Computed values

| Formula | Space group | Method | Result |
|---|---|---|---|
| monoclinic Al2SiTe6 | C2/c | r2SCAN+rVV10 | mean atoms-in-molecules (AIM) charge on Al 1.93 e; mean atoms-in-molecules (AIM) charge on Si 0.77 e; mean atoms-in-molecules (AIM) charge on Te -0.77 e |
| orthorhombic Bi2NpMoO8 | Cmmm | r²SCAN | magnetic moment per atom 0.00 μB/atom |